Simulation summary

At the r2SCAN+rVV10 level, Zr(NMe2)4 adsorbed on TiN(111), with a full layer of O in the places of the next N (coverage 0.68 per nm², intact) (remark: partly dissociated, with a bond stretched by over 18%; an idealized termination; at best metastable, as a reacted form is lower in r2SCAN+rVV10; a bond of the surface opens) shows a d_min(Zr_ads-O_surf) of 2.17 Å, a d_min(N_ads-Ti_surf) of 1.97 Å, a largest change in Zr-N bond length on adsorption of 0.483 Å, a largest change in C-N bond length on adsorption of 0.032 Å and a largest change in C-H bond length on adsorption of -0.012 Å.
According to r2SCAN+rVV10, Zr(NMe2)4 adsorbed on Si(100)-(2×1), with one OH and one H on each dimer, and every OH on the same side of the row (coverage 0.85 per nm², intact) (remark: at best metastable, as a reacted form is lower in r2SCAN+rVV10) has a d_min(Zr_ads-O_surf) of 2.43 Å, a shortest donor-H-to-acceptor distance in O-H···N hydrogen bonds from the surface of 1.61 Å, a largest change in Zr-N bond length on adsorption of 0.089 Å and a largest change in C-N bond length on adsorption of 0.020 Å.
According to r2SCAN+rVV10, ZrCl4 adsorbed on the α-cristobalite SiO2 (101) surface with 2.4 OSiMe3 nm⁻² and 2.4 OH nm⁻² (coverage 0.61 per nm², intact) (remark: distant slab atoms move, so it may depend on the cell's size; one of several forms of this termination) has a d_min(Zr_ads-O_surf) of 2.31 Å, a shortest donor-H-to-acceptor distance in O-H···Cl hydrogen bonds from the surface of 2.35 Å and a largest change in Zr-Cl bond length on adsorption of 0.098 Å.
At the r2SCAN+rVV10 level, Zr(NMe2)4 adsorbed on bare monoclinic ZrO2(-111) (coverage 0.75 per nm², intact) (remark: at best metastable, as a reacted form is lower in r2SCAN+rVV10) shows a d_min(Zr_ads-O_surf) of 2.19 Å, a d_min(N_ads-Zr_surf) of 2.31 Å, a largest change in Zr-N bond length on adsorption of 0.254 Å, a largest change in C-N bond length on adsorption of 0.024 Å and a largest change in C-H bond length on adsorption of 0.013 Å.